Simulation summary

AgCuCdSiTe4 (I-4)
functional: r²SCAN+rVV10
occupation n_3p per Si atom: 2.5
occupation n_5s per Te atom: 1.8
VBM-referenced center of mass of the occupied Te 5s partial DOS: -11.59 eV
occupation n_5p per Te atom: 4.6
VBM-referenced center of mass of the occupied Te 5p partial DOS: -3.05 eV

Y2Zn7Ga (P-4m2)
functional: r2SCAN meta-GGA
occupation n_4p per Ga atom: 3.3
occupied Ga 4p band center relative to the Fermi level: -3.00 eV

La4Pt9Al24 (P-1)
functional: r2SCAN meta-GGA
occupation n_3p per Al atom: 2.1
occupied Al 3p band center relative to the Fermi level: -3.69 eV

La6GeSe4 (Cmcm)
functional: r²SCAN+rVV10
occupation n_5d per La atom: 2.1
occupied La 5d band center relative to the Fermi level: -2.58 eV
occupation n_4f per La atom: 0.2
occupied La 4f band center relative to the Fermi level: -2.10 eV
occupation n_4s per Ge atom: 1.4
occupied Ge 4s band center relative to the Fermi level: -7.85 eV

AlPaTiO6 (P-31c)
functional: r2SCAN meta-GGA
occupation n_3d per Ti atom: 1.9
VBM-referenced center of mass of the occupied Ti 3d partial DOS: -3.14 eV
occupation n_2p per O atom: 4.8
VBM-referenced center of mass of the occupied O 2p partial DOS: -2.22 eV

La2Au3Zn4Ga (P-4m2)
functional: r2SCAN meta-GGA
occupation n_3d per Zn atom: 10
occupied Zn 3d band center relative to the Fermi level: -7.46 eV
occupation n_4s per Ga atom: 1.5
occupied Ga 4s band center relative to the Fermi level: -6.24 eV
occupation n_4p per Ga atom: 2.9
occupied Ga 4p band center relative to the Fermi level: -2.69 eV

Co3Ir2 (R-3m)
functional: r2SCAN meta-GGA
occupation n_3d per Co atom: 7.7
occupied Co 3d band center relative to the Fermi level: -2.83 eV
occupation n_5d per Ir atom: 8.0
occupied Ir 5d band center relative to the Fermi level: -3.71 eV

Ba2SnGe3 (Fmmm)
functional: r2SCAN meta-GGA
occupation n_4s per Ge atom: 1.5
occupied Ge 4s band center relative to the Fermi level: -8.40 eV
occupation n_4p per Ge atom: 3.1
occupied Ge 4p band center relative to the Fermi level: -2.73 eV

La2Ag3InAl4 (P-4m2)
functional: r2SCAN meta-GGA
occupation n_5s per In atom: 1.0
occupied In 5s band center relative to the Fermi level: -6.34 eV
occupation n_5p per In atom: 2.3
occupied In 5p band center relative to the Fermi level: -3.10 eV
occupation n_3p per Al atom: 2.3
occupied Al 3p band center relative to the Fermi level: -2.52 eV

RbLiSbCl6 (P312)
functional: r²SCAN+rVV10
occupation n_4p per Rb atom: 6.0
VBM-referenced center of mass of the occupied Rb 4p partial DOS: -9.89 eV
occupation n_5s per Sb atom: 1.7
VBM-referenced center of mass of the occupied Sb 5s partial DOS: -8.84 eV
occupation n_5p per Sb atom: 2.0
occupation n_3p per Cl atom: 5.5

MgNpS3 (P21/m)
functional: r2SCAN meta-GGA
occupation n_6d per Np atom: 2.3
occupation n_5f per Np atom: 3.9
VBM-referenced center of mass of the occupied Np 5f partial DOS: -1.39 eV
occupation n_3p per S atom: 4.8
VBM-referenced center of mass of the occupied S 3p partial DOS: -2.73 eV

Y5AgGa4 (P4/mmm)
functional: r2SCAN meta-GGA
occupation n_4d per Y atom: 2.1
occupied Y 4d band center relative to the Fermi level: -2.20 eV
occupation n_4d per Ag atom: 9.7
occupied Ag 4d band center relative to the Fermi level: -5.17 eV
occupation n_4s per Ga atom: 1.2
occupied Ga 4s band center relative to the Fermi level: -6.50 eV

Y6PtTe2 (P-62m)
functional: r²SCAN+rVV10
occupation n_5p per Te atom: 4.4
occupied Te 5p band center relative to the Fermi level: -4.42 eV

C4H20N4O6P2Zn (P21/c)
functional: r²SCAN+rVV10
occupation n_2p per N atom: 4.0
VBM-referenced center of mass of the occupied N 2p partial DOS: -5.20 eV
occupation n_1s per H atom: 0.5
VBM-referenced center of mass of the occupied H 1s partial DOS: -6.16 eV
occupation n_3d per Zn atom: 10
VBM-referenced center of mass of the occupied Zn 3d partial DOS: -4.43 eV

Y3Cu4Sn4 (Immm)
functional: r2SCAN meta-GGA
occupation n_5p per Sn atom: 3.3
occupied Sn 5p band center relative to the Fermi level: -2.76 eV

LiPbLaSe3 (P21/m)
functional: r²SCAN+rVV10
occupation n_4p per Se atom: 4.8
VBM-referenced center of mass of the occupied Se 4p partial DOS: -1.92 eV